Mg2Sc2Zr2N3 (magnesium scandium zirconium nitride) (space group P-3m1, #164)
functional: r²SCAN
remark: the magnetic order is undecided
magnetization M: 0.07 μB per atom

Os4GeSi7 (space group Cc)
functional: r²SCAN
magnetization M: 0.00 μB per atom

Zn8SbO9F3 (space group Imm2, #44)
functional: HSE
magnetization M: 0.00 μB per atom

Sc2Hf5Ti2N10 (scandium hafnium titanium nitride) (space group Cmcm, #63)
functional: r²SCAN
magnetization M: 0.00 μB per atom

KRh2Sb2 (potassium rhodium antimonide) (space group P4/nmm, #129)
functional: r2SCAN+rVV10
remark: the magnetic order is undecided
magnetization M: 0.04 μB per atom

Ga2ZnGeN4 (space group I-4, #82)
functional: r²SCAN
magnetization M: 0.00 μB per atom

Sb2O3 (space group P2_1/c, #14)
functional: r²SCAN
magnetization M: 0.00 μB per atom

2H-SnS2
functional: r2SCAN+rVV10
magnetization M: 0.00 μB per atom